DFT results

| formula | symmetry | system | method | result | measured |
|---|---|---|---|---|---|
| NbNaRb2Se4 | No. 121 | - | DFT-PBEsol | static dielectric constant 8.9 | - |
| ordered Zr0.5Ti0.5Si | No. 38 | - | hybrid DFT (HSE06) | electronic density of states near the Fermi level (within about 0.4 eV) 0.301 states/eV per atom; energy of mixing ΔE_mix (reference states: ZrSi and TiSi, both in space group Cmcm) 43.96 meV atom⁻¹ | - |
| Rh2As2SeS | No. 4 | - | evGW0@PBEsol | calculated bandgap 1.70 eV | - |
| La3Sb2S | P-3m1 | - | MACE-MPA-0 (machine-learned potential) | enthalpy of formation -1.55 eV atom⁻¹ | - |
| MgInI2Cl | P4/mmm | - | DFT-PBEsol | calculated bandgap 2.05 eV | - |
| TaNbCSn | P-3m1 | - | PET-MAD-S 1.6 (machine-learned potential) | softest optical mode frequency at q = 0 (negative if unstable) 52.82 cm⁻¹ | - |
| Ti2Rh | I4/mmm | -3.6% biaxial strain in the (001) plane | SG4 | calculated bandgap 0.00 eV | unstrained Ti2Rh (phase not stated): band gap 0 eV (a metal, no gap) |
| RuTiK2O6 | No. 38 | - | MACE-MPA-0 (machine-learned potential) | softest optical mode frequency at q = 0 (negative if unstable) 73.88 cm⁻¹ | - |